We ran PBE0-D3(BJ) on r²SCAN+rVV10 geometries on the reaction Hf-O + NH3 → Hf-NH2 + H-O of one molecule with one Hf-O bond in a-La2Hf2O7 (at a 2.02 Å scissile bond chosen as representative, where the attacked hafnium has 6 O ligands and the leaving oxygen binds 2 Hf and 1 La at 104° and 138° to the bond) (remark: barely checked against measurements; a learned potential made the glass; other bonds change too; probably about 0.2 eV too low, to judge by coupled cluster on molecules; the search is unsure in glasses with a metal; includes the molecule's move from another atom, where it may react more easily; the attacked bond doesn't fully break) and found that its activation barrier (from the molecule's lowest state beside the bond) is 1.20 eV.
We ran LAK on r²SCAN geometries on a Ga atom (bonded to 4 O; 3.41 Å from the defect) at an O vacancy holding two H (charge 0; as two H on metals; the missing O was bonded to 3 Ga; nearest metals Ga at 1.9 Å, Ga at 2.2 Å, Ga at 2.6 Å, Ga at 2.7 Å and Ga at 2.9 Å) in amorphous Ga2O3 (remark: such values missed their lab check; a learned potential made the glass) and found that its quadrupole coupling C_Q of ⁷¹Ga is 20.9 MHz.
When one H2O molecule in a-Na2Si2O5 (at one cell's bottleneck, in a ring of 1 Na, 5 Si and 6 O atoms, centred 2.21 Å from the nearest atom of the undisturbed glass, closest contact H to O 1.58 Å) is calculated with transition-state theory on r²SCAN+rVV10 (remark: not checked against measurements; a learned potential made the glass; may hold only below about 10^-8 Pa; for the intact gas, which may also react with the glass; a lower path may be missing; uncertain by an order of magnitude or more; a real film may be far more permeable), the log10 of the permeability in mol/(m s Pa) (that cell's, dilute gas, 25 °C) is -18.3.
We ran r²SCAN+rVV10 on the band of the O-H stretch of OH bonded to Si (2 modes per cell) at the reacting site after the step O-H* + O-Ru(C5H5)* → (O)2Ru* + CpH (earlier: RuCp2 binds at O-H and loses Cp as CpH) on amorphous SiO2 with 4.1 OH per nm² (1.5 nm² cell) (remark: one small patch, and a learned potential made the glass; the product may have lower forms) and found that its mean length of the stretching bonds is 0.960 Å and its Cartesian force constant between the bond's two atoms (along the bond) is 50.8 eV/Å².
We ran RPBE//r²SCAN+rVV10 on the reaction HCl(g) → HCl(surface, split or whole) on H-saturated diamond(100)-(2×1) (one H per dimer atom) bearing 2.0 adsorbed HCl per nm² (cell area 1.01 nm²) (remark: r2SCAN+rVV10 missed its lab check on metals; a rebuilt layer, which a real surface needn't reach) and found that its mean reaction energy (from zero up to this coverage) is 0.88 eV and its mean reaction energy (from 1.0 per nm² up to this coverage) is -0.03 eV.
We ran RPBE on r²SCAN+rVV10 geometries on a shorted metal-ferroelectric-metal structure of Pca2_1 HfO2(111) with Ru(0001) as top and bottom electrodes (6 cation planes thick, hcp Ru strained to fit the film, abrupt single-domain model, polarization counted from cubic fluorite, with 1/2 H added for each outermost cation at its top interface, polarized toward the top interface) (remark: not checked against measurements) and found that its out-of-plane electric field in the film (negative if it opposes the polarization) is 0.8 MV/cm.
When an O atom (bonded to 1 In, 1 Ga and 1 Zn; 2.60 Å from the defect) at an O vacancy holding two H (charge 0; as two H on metals; the missing O was bonded to 2 In and 2 Zn; nearest metals In at 2.0 Å, Zn at 2.0 Å, Zn at 2.2 Å, In at 2.7 Å and Ga at 3.3 Å) in amorphous InGaZnO4 (cooled at 3 K/ps) is calculated with LAK on r²SCAN geometries (remark: such values missed their lab check; a learned potential made the glass), the quadrupole coupling C_Q of ¹⁷O is 4.38 MHz.
We ran ωB97M-V/SMD//B3LYP-D4 on the third transition state in the aqueous cleavage of the Si-Si bond of Si(OH)3-Si(SiH3)3 (a cluster model of silicon) by HF (3 further explicit waters, etchant at 1 mol/L, associative path; at this point: H transfer) and found that its intrinsic atomic orbital charge on the central Si is 2.01 e and its intrinsic atomic orbital charge on the leaving Si is -0.41 e.
We ran PBEsol on HSE06 geometries on beryllium replacing aluminum paired with beryllium replacing aluminum in wurtzite aluminum nitride (space group P6_3mc, No. 186) (charge -1, spin 1/2, about Cs symmetry, nucleus: Be with 3 N at 1.71 to 1.73 Å, part of the defect, 2.6 Å from the atom with the most spin) and found that its isotropic ⁹Be hyperfine coupling a is -0.03 MHz, its axial ⁹Be hyperfine coupling b (A∥ = a + 2b) is -0.54 MHz, its quadrupole coupling eQVzz/h of ⁹Be is 1.88 MHz and its net spin on the atom (in its Voronoi cell) is 0.014 electrons.
We ran RPBE//rev-vdW-DF2 on the reaction Ni(CH2CHCH2)(Cp)* → Ni(CH2CHCH)(Cp)* + H* on Si-terminated NiSi2(111) precovered with 2.6 N(CH3)2 per nm² (A = 1.15 nm²) and found that its energy of the transition state relative to the gas-phase reactant is 2.19 eV.
When the etch step (*Si)(*SiH)2SiI + HI(g) → (*SiH)2SiI2 + *SiH (HI breaking the Si-Si back bond) on H/Si(110) at a coverage of one H on every top-layer Si atom (in-plane cell area of 1.25 nm²) is calculated with transition-state theory on RPBE//r²SCAN+rVV10 (remark: r2SCAN+rVV10 missed its lab check on barriers), the log10 of the rate of crossing the barrier in s⁻¹ (from the gas at 1 Torr, per free site, 25 °C) is -41.8, the log10 of the rate of crossing the barrier in s⁻¹ (from the gas at 1 Torr, per free site, 250 °C) is -22.5 and the log10 of the rate of crossing the barrier in s⁻¹ (from the gas at 1 Torr, per free site, 600 °C) is -12.1.
When an In atom (bonded to 5 O; 3.40 Å from the defect) at an O vacancy holding one H (charge +1; as H on metal; the missing O was bonded to 2 In and 1 Ga; nearest metals Ga at 2.0 Å, In at 2.1 Å, In at 2.2 Å, In at 3.4 Å and In at 3.6 Å) in amorphous ternary oxide containing indium and gallium in a mole ratio of 2 to 1 is calculated with HSE06 on r²SCAN geometries (remark: such values missed their lab check, which had only other elements; a learned potential made the glass; includes a lasting rearrangement of the glass), the quadrupole coupling C_Q of ¹¹⁵In is 299 MHz.
When yttrium replacing aluminum paired with a missing aluminum atom in α-aluminium oxide (space group R-3c, No. 167) (charge -3, atom: Al with 6 O at 1.79 to 2.00 Å, 2.5 Å from the defect) is calculated with r²SCAN ΔSCF (remark: such values missed their lab check, which had only other elements), the core-level Al 2p binding-energy shift (relative to the perfect crystal) is -1.63 eV, the initial-state part of the Al 2p shift (relative to the perfect crystal) is -1.63 eV and the final-state (screening) part of the Al 2p shift (relative to the perfect crystal) is 0.00 eV.
When the product complex formed when PtF6 is protonolyzed by (CH3)3CNH2 in the gas phase to Pt((CH3)3CNH)F5 and HF (triplet spin state) is calculated with PBE0-D3(BJ)//ωB97X-D3(BJ) (remark: not checked against measurements; strong spin-orbit coupling is left out), the enthalpy at 298 K relative to the separated reactants is -287.7 kJ/mol.
We ran RPBE//rev-vdW-DF2 on the CHCOH* → CCOH* + H* step on the (001) face of Al/Cu-terminated η2-CuAl, indexed with b < c < a and found that its activation barrier from the adsorbed reactant is 1.98 eV and its energy of the transition state relative to the gas-phase reactant is -0.08 eV.
We ran r2SCAN on cubic In2O3 (space group Ia-3) in which La replaces 1.56% of the In atoms (4.8×10²⁰ cm⁻³) (periodic neutral impurity centers of point group 2, first coordination shell of 6 O, pristine r2SCAN lattice vectors, non-SOC calculation) (remark: not checked against measurements; another form is close in energy, and other methods may prefer it) and found that its shift of the valence band edge on doping (aligned at the host's cores) is -0.009 eV, its spectral weight kept by the valence band edge is 98 %, its share of the valence band edge on La is 1.2 %, its shift of the conduction band edge on doping (aligned at the host's cores) is 0.059 eV, its spectral weight kept by the conduction band edge is 97 % and its share of the conduction band edge on La is 0.2 %.
We ran RPBE + harmonic transition-state theory on rescaled r²SCAN geometries and vibrations on an excess carbon atom in a-MoN (average over simulation cells, without tunneling correction) (remark: not checked against measurements; a most stable site has a host atom moved to another place, and a lower one may have been missed; the glass itself settled at a saddle, which makes this unsure; leaves out a cell with no converged saddle; for H in metallic glasses such barriers are mostly above the measured ones; a learned potential made the glass; may be off by several orders of magnitude) and found that its log10 of the diffusivity in m²/s (25 °C) is -56.8, its log10 of the diffusivity in m²/s (100 °C) is -46.7 and its log10 of the diffusivity in m²/s (400 °C) is -28.8.
We ran RPBE on V_O near the a-Hf0.5Zr0.5O2/a-SiO2 interface (0.3 Å into the amorphous Hf0.5Zr0.5O2 from interface 1, total charge 0, reaction: the O vacancy + H2 → 2 H on its cations) (remark: one path at one site in one model; the H2 is bound to the site; the reactants have a lower arrangement; not checked against measurements) and found that its energy of the initial state relative to the neutral site alone and H2 in the gas is 0.86 eV.
When an oxygen interstitial in tetragonal Ta4N5 (space group I4/m, No. 87) (energetically preferred site, O with 3 Ta and 4 N neighbors, H2O as the O source, H2 released) is calculated with r²SCAN+rVV10 on rescaled r²SCAN geometries (remark: not checked against measurements), the solution energy (without zero-point energy) is 2.97 eV and the solution energy (with zero-point energy from r2SCAN) is 2.78 eV.
When Sb on Al's site in Ti2AlN (space group P63/mmc) is calculated with optB86b-vdW on r²SCAN geometries (remark: not checked against measurements), the solution energy (against bulk Sb and bulk Al) is 0.02 eV.
We ran optB88-vdW//rev-vdW-DF2 on the reaction Ti(N(CH3)2)2Cl2* → Ti(N(CH3)2)2Cl* + Cl* on Si-terminated C54-TiSi2(111) precovered with 3.7 N(CH3)2 per nm² (A = 1.36 nm²) (remark: the same calculation in rev-vdW-DF2 missed its lab check on clean surfaces' barriers; the saddle has no imaginary mode on a rigid slab; the surface itself rearranges; the layer rearranges into a higher form than its reference, and a lower one may exist) and found that its activation barrier from the adsorbed reactant is 1.83 eV and its energy of the transition state relative to the gas-phase reactant is 1.15 eV.
We ran PBEsol on HSE06 geometries on F on O's site next to Hf on Zr's site in monoclinic ZrO2 (space group P21/c) (charge 0, spin 1/2, on the O site with 3 Zr at a mean 2.09 Å, about C1 symmetry) and found that its net spin on all the F atoms is 0.04 electrons, its net spin on all the Hf atoms is 0.00 electrons, its net spin on all the O atoms is 0.28 electrons and its net spin on all the Zr atoms is 0.68 electrons.
We ran r²SCAN+rVV10 on one V atom on a free-standing 1H-WSe2 monolayer with an Se tetravacancy, two adjacent sites vacant in both the top and bottom faces (at the saddle point for penetration through the sheet) and found that its deformation energy of the sheet is 2.05 eV.
When sulfur replacing oxygen paired with a hydrogen interstitial in baddeleyite-type hafnium dioxide (charge 0, spin 1/2, on the O site with 3 Hf at a mean 2.08 Å, about C1 symmetry, nucleus: H with 1 S at 1.84 Å and 2 Hf at 1.98 to 2.36 Å, part of the defect and with the most spin) is calculated with PBEsol on HSE06 geometries (remark: this charge is never the stable one), the isotropic ¹H hyperfine coupling a is 548 MHz, the axial ¹H hyperfine coupling b (A∥ = a + 2b) is 7.16 MHz and the net spin on the atom (in its Voronoi cell) is 0.338 electrons.